Computed values

Cs2K2ZnBi2 (space group R-3m, #166) by HSE06 -> mean electron effective mass 0.21 electron masses
Co3Si (space group Cmcm), (100) surface, 9.3 Å film by PBEsol -> surface energy 3.23 J/m²
Pt3Zn2O8 (space group C2/m, #12) by r2SCAN -> density 9.259 g/cm³, mean distance to the nearest neighbour 1.999 Å, lattice constant a 9.576 Å, lattice constant b 6.038 Å, lattice constant c 5.332 Å, β of the conventional cell 100.9 °
MgNi2AsO6 (space group R3), neutral Mg interstitial, 40-atom cell, from the pure elements by r2SCAN -> formation energy -3.04 eV
Rb2Cd2SSe2 (space group C2/m), (110) surface, 12.2 Å film by HISS -> theoretical band gap 2.88 eV
TaV3O10 (space group P-4m2, #115), N on the O site (next to 1 V), 5% N-doped by PBEsol+DMFT -> largest lasting moment of a d shell in the paramagnet 0.466 μB, largest instantaneous moment of a d shell 1.537 μB
HfSn2Se6, Sc substituting for Hf in a sheet, 1 in 4 by HSE06 -> theoretical widest gap near the Fermi level 1.050 eV, theoretical gap between filled and empty levels 0.000 eV
Co2PtNi2Al5, (101) thin film, slab thickness of about 8 Å, surface indexed in the ordered cell by r2SCAN (remark: doubtful) -> work function 4.21 eV
NaIn2GaF6 (space group Fm-3m, #225), neutral Li interstitial defect, supercell size: 40 atoms by r2SCAN -> theoretical widest gap near the Fermi level 3.279 eV, theoretical gap between filled and empty levels 0.000 eV
MnSn (space group P6/mmm, #191), (10-11) slab, 7.4 Å thick layer by r2SCAN -> mean distance to the nearest neighbour 2.698 Å, distance between the film's outermost nuclei 7.425 Å, shortest distance between two atoms 2.669 Å
SrLaFeSnO6 (space group Pc, #7), neutral O monovacancy (site 4 of 6), supercell size: 40 atoms by HSE06 (remark: not the ground state) -> theoretical widest gap near the Fermi level 1.942 eV, theoretical gap between filled and empty levels 1.942 eV, net spin moment of the cell 20 μB, largest spin moment on one atom 4.140 μB
L12 FePd3 (space group Pm-3m), Rh substituting for Pd, 1 in 24 by LDA -> density of states within about 0.4 eV of the Fermi level 1.033 states/eV per atom, spin polarisation near the Fermi level -48.80 %, largest spin moment on one atom 3.250 μB
ordered CdAl0.75Ga0.25AsS (space group R3m, #160) by r2SCAN -> volume 23.9 Å³ per atom
HfZrTi2As2 (space group I4mm), (100) surface, 3.7 Å film by HSE06 -> theoretical band gap 0.00 eV
Nb2TaV2Al (space group C2/m, #12) by mBEEF -> formation energy -0.09 eV per atom
ordered GaTe0.25S0.75 (space group Cm, #8) by PET-OMAD-S+D3(BJ) (machine-learned potential) -> bulk modulus 36 GPa
Zr2Rh3Si (space group R-3m, #166), neutral Rh on the Si site, supercell size: 24 atoms by r2SCAN -> mean outward shift of the defect site's first shell of neighbours 0.099 Å, largest shift of a host atom 0.308 Å
Zr2MoSi6 (space group C222), neutral Si vacancy (next to 3 Mo, 5 Si and 2 Zr), 36-atom cell, from the pure elements by r²SCAN+SOC (remark: doubtful: it includes the strain energy of another functional's geometry) -> formation energy 2.18 eV
Fe4Pt4Ni5 (space group P-1), neutral Pt-on-Fe antisite, 26-atom cell by HSE06 -> density of states within about 0.4 eV of the Fermi level 0.319 states/eV per atom, spin polarisation near the Fermi level -32.66 %, net spin moment of the cell 34.29 μB, largest spin moment on one atom 3.562 μB
Ba2GeO2Te2 (space group P2_1/m, #11), (010) slab, 12.8 Å thick layer by PBEsol -> mean distance to the nearest neighbour 2.233 Å, distance between the film's outermost nuclei 12.44 Å, shortest distance between two atoms 1.770 Å
ordered ScTa0.5Nb0.5Ge (space group P-4m2, #115) by vdW-DF-C09 -> density of states within about 0.2 eV of the Fermi level 0.975 states/eV per atom
Hf2Ir (space group I4/mcm, #140), Ag on the Ir site, 25% Ag-doped by WC -> density of states within about 0.4 eV of the Fermi level 1.106 states/eV per atom
RuNi4Al5 (space group P4/m), neutral Al vacancy (8-fold site), 30-atom cell, from the pure elements by PBEsol -> formation energy 2.79 eV
Cr3CoTe8 (space group C2/m, #12), atomically thin sheet, 1 layer thick by r2SCAN -> density of states within about 0.2 eV of the Fermi level 0.493 states/eV per atom, spin polarisation near the Fermi level 16.32 %, largest spin moment on one atom 3.006 μB